First-principles data

DFT-LDA run on baddeleyite-type TiO2 with 4 Hf for Ti in 8 formula units, one special quasirandom structure, stress-free (remark: not checked against measurements; functionals give different forms of the baddeleyite-type cell; these methods wrongly put other TiO2 phases below rutile; the baddeleyite-type cell's phonons weren't tested) finished: relative phase energy E − E(rutile) = -146.2 meV per formula unit
RPBE//rev-vdW-DF2 run on cyclo[CCHCHCHCH]* → cyclo[CCCHCHCH]* + H* on Al-terminated θ-CuAl2(001) (remark: not checked against measurements; the surface itself rearranges) finished: ΔEr (each adsorbed species calculated separately) = 0.36 eV
transition-state theory on RPBE run on single Co adatom on Co(0001) with 25% of the surface-layer atoms replaced by Ru (remark: not checked against measurements; the added element's arrangement is assumed) finished: hopping rate per path in the easiest direction at 25 °C = 930000 s⁻¹, hopping rate per path in the easiest direction at 100 °C = 1.9e+07 s⁻¹, hopping rate per path in the easiest direction at 250 °C = 5.7e+08 s⁻¹, hopping rate per path in the easiest direction at 400 °C = 3.8e+09 s⁻¹
r²SCAN run on gallium nitride, Ga_N center, charge state +4 (remark: such values missed their lab check) finished: initial-state N 1s BE shift vs. the perfect crystal (avg. of 2 atoms, 2.6 Å from defect center) = 2.40 eV, initial-state N 1s BE shift vs. the perfect crystal (avg. of 2 atoms, 2.9 Å from defect center) = 1.93 eV, initial-state N 1s BE shift vs. the perfect crystal (avg. of 3 atoms, 3.7 Å from defect center) = 1.59 eV, N 1s EB(defective) − EB(pristine) in the initial-state picture for an atom 3.9 Å from the defect centre = 1.41 eV
RPBE//rev-vdW-DF2 run on the reaction Mo(N(CH3)2)3N* + H* → Mo(N(CH3)2)2N* + HN(CH3)2* on Mo/N-terminated β-Mo2N(001) finished: activation energy Ea (reference: reactants adsorbed separately) = 1.43 eV
RPBE run on single adatom of Mo on Cu(111) with one quarter of its top-layer sites taken by Sn (remark: the same calculation in r2SCAN+rVV10 missed its lab check on metal adatoms; functionals disagree on its spin; the added element's arrangement is assumed) finished: adsorption energy referenced to the isolated gas-phase atom (negative if bound) = -2.247 eV
vdW-DF2 run on pyridine adsorbed on TiN(111), with a full layer of O in the places of the next N, coverage 1.08 per nm², intact (remark: an idealized termination; a bond of the surface opens) finished: length of the shortest adsorbate-to-surface N-Ti bond = 2.12 Å
r2SCAN+rVV10 run on planar-constrained hexagonal h-ZnO with 16.7% of the cations replaced by Mg, epitaxially strained to the (0001) plane of the wurtzite phase at -2% biaxial strain, single Zn40Mg8O48 SQS (remark: not checked against measurements) finished: a-axis lattice constant = 3.167 Å, lattice parameter c = 5.126 Å
r2SCAN ΔSCF on r2SCAN+rVV10 geometries run on hydroxylated monoclinic HfO2(-111), with 2.3 terminal OH and 2.3 bridging OH per nm², C atom (bonded to 2 H, C and Si) of intact adsorbed Si(nPr)(OMe)3, coverage 0.76 per nm² (remark: its lab check passed, but had no case like this) finished: C 1s XPS binding energy referred to the vacuum level of the surface before adsorption and calibrated to a single measured peak = 288.88 eV
HSE06 on r2SCAN+rVV10 geometries run on MoS2/WS2/WS2 van der Waals heterostructure (bottom/middle/top) in the AbA/CaC/AcA configuration, sites labeled bottom to top, uppercase for anions and lowercase for cations, strained to the same lattice parameter (remark: not checked against measurements) finished: calculated energy band gap = 1.5 eV
transition-state theory on ωB97M-V//r2SCAN+rVV10 run on otherwise H-covered 4H-SiC(0001) with bilayer steps, reaction PH3(g) → PH2* + H* (dissociative adsorption) at two neighbouring atoms of a step's edge (bare C and bare C), 2.62 nm² cell (remark: r2SCAN+rVV10 missed its lab check on barriers; a spin crossing wasn't calculated) finished: log10 k_ads→TS (k in s⁻¹) at 1100 °C = 12.3, log10 k_ads→TS (k in s⁻¹) at 1350 °C = 12.4, log10 k_ads→TS (k in s⁻¹) at 1600 °C = 12.5
r2SCAN with spin–orbit coupling run on YPdSn in Pnma, at the r2SCAN equilibrium geometry, lattice constants ordered b < a < c finished: ballistic conductance per unit area across the (111) plane = 0.420 ×10¹⁵ S/m²
HSE06 on r2SCAN geometries run on amorphous InGaZnO_x (In/Ga/Zn molar ratio 5/1/6), O atom (bonded to 1 In and 3 Zn at 1.88 to 2.32 Å), quenched, defect-free, sample ID 1 (remark: such values missed their lab check; a learned potential made the glass) finished: ¹⁷O quadrupolar coupling constant C_Q = 3.66 MHz
RPBE//rev-vdW-DF2 run on SiCl3N(CH3)2(a) → SiCl2N(CH3)2(a) + Cl(a) on CoSi(100)-Co/Si (remark: DFT didn't follow the whole path) finished: transition-state level on the energy profile, with the gas-phase reactant as zero = 0.83 eV
ωB97X-D3(BJ) run on bimolecular gas-phase addition step NH3 + MoO2Cl2 → MoO(NH2)(OH)Cl2 finished: q_Hirshfeld(Mo) in the product = 0.89 e
r2SCAN on HSE06 geometries run on h-boron nitride in P63/mmc, V_N center, at the measured lattice, charge 0, spin 1/2, about Cs symmetry, nucleus: N with 3 B at 1.44 to 1.48 Å, 2.81 Å from the atom with the most spin, mean of 2 alike (remark: in a test radical the isotropic part was over 25% off the all-electron value) finished: ¹⁴N isotropic hyperfine coupling constant = -1.69 MHz, ¹⁴N dipolar HFCC A_dip (A∥ = A_iso + 2A_dip) = 0.22 MHz
r2SCAN with HSE06 band edges + a hydrogenic model with r2SCAN's band mass run on zinc oxide, Sb_Zn center (remark: the host's gap may be too narrow) finished: (+1/0) defect level above the top of the valence band = 2.51 eV, (+1/0) defect level below the bottom of the conduction band = 0.03 eV
r²SCAN run on amorphous InGaZnO4 (cooled at 3 K/ps), Ga atom (bonded to 5 O; 3.12 Å from the defect) at an O vacancy (charge +2; the missing O was bonded to 3 In; nearest metals In at 2.3 Å, In at 2.6 Å, In at 2.7 Å, Ga at 2.8 Å and Ga at 3.1 Å) (remark: such values missed their lab check; a learned potential made the glass) finished: ⁷¹Ga QCC (C_Q) = -7.5 MHz, EFG asymmetry parameter η = 0.79
transition-state theory with Eckart tunneling on r2SCAN-D4//ωB97X-D3(BJ) run on gas-phase reaction WF6 + Si(OCH3)(OSiH3)3 → W(CH3O)F5 + SiF(OSiH3)3, second reactant: a molecular model of a methoxy group; surface modeled: silica (remark: not checked against measurements; part of the path wasn't followed, so the barrier may be higher) finished: log10 of the high-pressure-limit rate constant (cm³ molecule⁻¹ s⁻¹) at 100 °C = -24.3, log10 of the high-pressure-limit rate constant (cm³ molecule⁻¹ s⁻¹) at 200 °C = -22.7, log10 of the high-pressure-limit rate constant (cm³ molecule⁻¹ s⁻¹) at 300 °C = -21.6, log10 of the high-pressure-limit rate constant (cm³ molecule⁻¹ s⁻¹) at 400 °C = -20.9
DD-PBE0 on HSE06 geometries run on hexagonal lanthana, V_La center, charge -2, spin 1/2, about Cs symmetry, nucleus: La with 7 O at 2.31 to 2.79 Å, 2.73 Å from the atom with the most spin, mean of 2 alike (remark: this charge is never the stable one; the state is in doubt; the isotropic part lacks core polarization) finished: ¹³⁹La isotropic hyperfine coupling constant = -7.02 MHz, b(¹³⁹La) (A∥ = a_iso + 2b) = 5.98 MHz
PBEsol ΔSCF on r2SCAN+rVV10 geometries run on clean (010) face of orthorhombic NiSi (Pnma, shortest axis b), surface Ni atom (bonded to 4 Si, and to Se of the adsorbate; 0.2 Å above the adsorbate-free surface's top heavy atom) beside intact adsorbed H2Se, adsorbate coverage of 0.89 per nm² (remark: its lab check passed, but had no case like this; the thin slab distorts; the surface is metastable, as it has a lower form; at best metastable, as a reacted form is lower) finished: Ni 2p3/2 binding energy shift relative to the substrate peak = -0.66 eV
PBEsol ΔSCF on r2SCAN+rVV10 geometries run on hydroxylated α-Al2O3(0001) termination with 15.3 μ-OH/nm², C atom (in C4H12NSi; bonded to 2 H, N and C; one of 2 alike) of the adsorbed product of the step O-H* + SiH2(NEt2)2 → O-SiH2(NEt2)* + HNEt2, adsorbate coverage of 0.73 per nm² (remark: its lab check passed, but had no case like this; the product may have lower forms) finished: C 1s XPS binding energy referred to the vacuum level of the surface before adsorption and calibrated to a single measured peak = 290.13 eV
detailed balance with unit sticking on optB88-vdW//rev-vdW-DF2 run on SiI4 adsorbed on Si-terminated Mo3Si(110) (remark: the same calculation in rev-vdW-DF2 missed its lab check on binding energies; some starts fell apart, so it may be short-lived) finished: log10 of the thermal desorption rate constant k_des in s⁻¹ at 200 °C = -9.3, log10 of the thermal desorption rate constant k_des in s⁻¹ at 300 °C = -4.8, log10 of the thermal desorption rate constant k_des in s⁻¹ at 400 °C = -1.6
a mean-field microkinetic model on optB88-vdW//rev-vdW-DF2 (worse than guessing on published processes) run on three-reactant thermal ALD of rhodium on the Rh(111) facet, with a RhH(PF3)4 dose, then an O2 dose, then a CH3OH dose, doses: 10 Pa for 2 s then 100 Pa for 10 s then 100 Pa for 10 s, with 5 s purges (remark: this model missed its lab check; self-limited growth; the precursor alone deposits more if its residues can form a compound; growth that counts as self-limited may still rise with the dose) finished: net Rh atom uptake per ALD cycle at 200 °C = 14 atoms/nm², net Rh atom uptake per ALD cycle at 300 °C = 16 atoms/nm²